First-principles data

PBEsol at r2SCAN's lattice predicts that a pair made of a substitutional Sn impurity at the Hf site and an interstitial N atom (Sn_Hf–N_i) in baddeleyite-type HfO2 (C1-symmetric defect with net charge +3) (remark: the structure may be metastable in r2SCAN) has an average distance between the defect N and its 3 neighbouring O atoms in a supercell of 96 lattice sites sampled at a single k-point of 1.413 Å.